Computed values

ε-Cu3Sn (space group Pmmn) by DFT (r2SCAN) -> ΔHf 0.03 eV per atom [expt.: formation enthalpy = -32.8 kJ/mol (orthorhombic Cu3Ti type)]
ZrV2WN2 (space group I-4m2) by r2SCAN+SOC (remark: doubtful: it includes the strain energy of another functional's geometry) -> ΔHf -0.89 eV per atom